Calculated properties

crystal & symmetry & system & functional & net spin moment of the cell [μB] & largest spin moment on one atom [μB] \\
\hline
ScPb2NbO6 & Amm2 & N substituting for O (next to 1 Nb, 1 Pb and 1 Sc), 16.7% N & r2SCAN & 1 & 0.290 \\